Computed values

Task: estimate the DFT (PBEsol) result for TaNi6Si4 in P-6m2.
Answer: lowest Γ-point phonon frequency excluding acoustic modes (imaginary reported as negative) 98.86 1/cm, phonon contribution to the basal-plane electrical resistivity at 300 K 59.27 μΩ cm, phonon-limited resistivity along the c axis at 300 K 25.14 μΩ cm, electron-phonon coupling strength λ 0.273 and electron mean free path at 300 K 4.704 nm

Task: estimate the DFT (r2SCAN) result for ReSSe in F-43m.
Answer: conduction-band effective mass 0.42 m₀

Task: estimate the DFT (r2SCAN) result for GaAlTi10 in C2/m, no. 12.
Answer: E_f -0.19 eV per atom

Task: estimate the LC-ωPBE result for Ga2BP3 in Cmc21, no. 36 (-0.75% uniaxial strain along [010]).
Answer: computed minimum direct band gap 6.798 eV

Task: estimate the DFT (PBEsol) result for Hg5S4Te in P3m1, no. 156 (remark: without LO-TO splitting).
Answer: highest optical phonon frequency at Γ 280 1/cm

Q: What does DFT (r2SCAN) give for Ca2BaO3 in Immm, no. 71 (on the lattice of BaSr2O3)?
A: The computed band-gap energy is 2.90 eV.

Q: What does DFT (PBEsol) give for L12 Pd3Ti (remark: without LO-TO splitting)?
A: The highest optical phonon frequency at Γ is 220 1/cm.

Task: estimate the DFT (PBEsol) result for InPtZr in P-62m, no. 189.
Answer: average DOS within approximately ±0.2 eV of the Fermi level 0.310 states/eV per atom, VRH shear modulus G 66.64 GPa, Hill-averaged Young's modulus 175.1 GPa, C11 254.1 GPa, C12 116.4 GPa and C13 124.8 GPa